Calculated properties

Al(111) whose terrace holds 3.6 H atoms per nm², etch step *AlH + *H → AlH2(g) (the Al is an adatom, and takes H from the terrace), 1.10 nm² cell by transition-state theory on r²SCAN+rVV10 (remark: not checked against measurements; the products lie above the transition state) => log10 of the rate constant for crossing the barrier from the initial state, in s⁻¹, at 25 °C 11.7
methylated amorphous SiO₂ with 2.8 × 10¹⁴ Si-CH₃/cm² and 1.4 × 10¹⁴ OH/cm² (SiOCH model), tetrakis(dimethylamido)molybdenum adsorbed, 1.45 nm² cell, gas at 10 Pa by transition-state theory on rev-vdW-DF2//r²SCAN+rVV10 (remark: not checked against measurements; one patch of a glass that a learned potential made; the slab may have a lower form) => log10 θ_eq of the intact molecule at 250 °C, neglecting reactions -7.0